DFT results

(001)-oriented monoclinic HfO2 on amorphous SiO2, Hf atom (bonded to 6 O at 2.04 to 2.29 Å; 2.2 Å from the defect's centre; 1.4 Å into the monoclinic HfO2 from the interface) at an O vacancy (charge +1; spin moment 1 μB; 1.5 Å into the monoclinic HfO2 from the interface) in a stack by HSE06 (remark: one small model of the interface) => net charge on Hf from ground-state IAO population analysis 1.46 e